Calculated properties

crystal  case  functional  remark  Eth (thermochemical, 0 K) [eV]
gas-phase dissociative ionization e⁻ + GaMe2(SMe) → GaMe2⁺ + SMe + 2 e⁻  -  CCSD(T)//ωB97X-D3(BJ)  not checked against measurements  9.61
gas-phase electron-impact dissociative ionization AlClBr + e⁻ → Cl⁺ + AlBr + 2e⁻  -  B2GP-PLYP-D3(BJ)//ωB97X-D3(BJ)  not checked against measurements  15.90
dissociative electron capture by gaseous MnI₂ to give MnI⁻ and atomic iodine  -  CCSD(T)//ωB97X-D3(BJ)  not checked against measurements  1.60
electron-induced ion-pair dissociation of gaseous Co(CO)(NO)(PF₃) into CO⁺ and Co(NO)(PF₃)⁻  -  ωB97M-V//ωB97X-D3(BJ)  not checked against measurements; spin-contaminated  13.91
gas-phase dissociative electron attachment e⁻ + ZrCl3(OSiMe3) → ZrCl3 + OSiMe3⁻  -  PBE0-D3(BJ)//ωB97X-D3(BJ)  not checked against measurements  2.92
gas-phase dissociative electron attachment e⁻ + Nb(NtBu)(NEt2)2 → Nb(NtBu)(NEt2) + NEt2⁻  -  r²SCAN-D4//ωB97X-D3(BJ)  not checked against measurements; a ground state's spin is unsure  3.10
gas-phase electron-impact dissociative ionization C₂H₃Cl + e⁻ → H⁺ + CH₂CCl + 2e⁻  parent molecule: chloroethylene  CCSD(T)//ωB97X-D3(BJ)  -  18.22
the gas-phase ion-pair formation e⁻ + SnCl4(OMe2) → SnCl3(OMe2)⁺ + Cl⁻ + e⁻  -  B2GP-PLYP-D3(BJ)//ωB97X-D3(BJ)  not checked against measurements  6.78
the gas-phase ion-pair formation e⁻ + GeF2(OH) → GeF2⁺ + OH⁻ + e⁻  -  CCSD(T)//ωB97X-D3(BJ)  not checked against measurements  11.75
gas-phase electron-impact dissociative ionization GeBr₂I + e⁻ → I⁺ + GeBr₂ + 2e⁻  -  PBE0-D3(BJ)//ωB97X-D3(BJ)  not checked against measurements  11.40
gas-phase dissociative ionization e⁻ + BH2(OiPr) → BH2⁺ + OiPr + 2 e⁻  -  ωB97M-V//ωB97X-D3(BJ)  not checked against measurements  14.25
the gas-phase ion-pair formation e⁻ + TeO2F2 → TeO2F⁺ (rearranged) + F⁻ + e⁻  -  ωB97M-V//ωB97X-D3(BJ)  not checked against measurements; unsure, as CCSD(T) disagrees  9.90
the gas-phase dissociative ionization e⁻ + Zr(NH2)3(NMe2) → Zr(NH2)2(NMe2)⁺ + NH2 + 2 e⁻  -  r²SCAN-D4//ωB97X-D3(BJ)  not checked against measurements  9.52
the gas-phase dissociative ionization e⁻ + SbH2(OMe) → SbH2⁺ + OCH3 + 2 e⁻  -  CCSD(T)//ωB97X-D3(BJ)  not checked against measurements  11.39
gas-phase ion-pair formation e⁻ + InMe2(NC4H8) → InMe2⁻ + NC4H8⁺ (rearranged) + e⁻  ligand: pyrrolidino  B2GP-PLYP-D3(BJ)//ωB97X-D3(BJ)  not checked against measurements  6.65
the gas-phase ion-pair formation e⁻ + SeCl(SH) → SeCl⁺ + SH⁻ + e⁻  -  PBE0-D3(BJ)//ωB97X-D3(BJ)  not checked against measurements  9.53
dipolar dissociation (DD) channel e⁻ + SnCl(NH₂)₃ → [NH₂]⁻ + [SnCl(NH₂)₂]⁺ + e⁻ (gas phase)  -  r²SCAN-D4//ωB97X-D3(BJ)  not checked against measurements  9.71
electron-attachment-induced CO loss from gas-phase FeCl(CO)₃ giving FeCl(CO)₂⁻  -  B2GP-PLYP-D3(BJ)//ωB97X-D3(BJ)  not checked against measurements; the double hybrid and the other functionals disagree; a ground state's spin is unsure  -0.47
gas-phase dissociative electron attachment e⁻ + HfF4(SMe2) → HfF3(SMe2) + F⁻  -  r²SCAN-D4//ωB97X-D3(BJ)  not checked against measurements  3.68
the gas-phase dissociative electron attachment e⁻ + SiH2(OH2) → SiH(OH2)⁻ (as loosely held pieces) + H  -  ωB97M-V//ωB97X-D3(BJ)  not checked against measurements  2.37
the gas-phase dissociative ionization e⁻ + MoO2(NMe2) → MoO2⁺ + NMe2 + 2 e⁻  -  CCSD(T)//ωB97X-D3(BJ)  not checked against measurements; some of this molecule's thresholds have a large triples correction  12.49
gas-phase dissociative electron attachment e⁻ + Si(nBu)Cl2 → Si(nBu)Cl + Cl⁻  -  CCSD(T)//ωB97X-D3(BJ)  not checked against measurements  -0.21
gas-phase dissociative electron attachment e⁻ + SiEt3Cl → SiEt3⁻ + Cl  -  B2GP-PLYP-D3(BJ)//ωB97X-D3(BJ)  not checked against measurements  4.12
electron ionization of gaseous TiF(OH)₃ with neutral loss of TiF(OH)₂ to leave OH⁺ and 2 free electrons  -  CCSD(T)//ωB97X-D3(BJ)  not checked against measurements  17.52